We ran HSE06 on a regular Ge-Ge bond with added 2 H near the interface of GeO2 on Ge(001) (1.1 Å into the Ge from interface 1) (remark: one site in one model; not checked against measurements) and found that its binding energy (positive if bound) relative to 2 separate atoms of interstitial H 6.3 Å into the Ge (Fermi level at mid-gap of Ge) is 2.70 eV and its binding energy (positive if bound) relative to 2 separate atoms of interstitial H 6.3 Å into the Ge (Fermi level at the CBM of Ge) is 2.03 eV.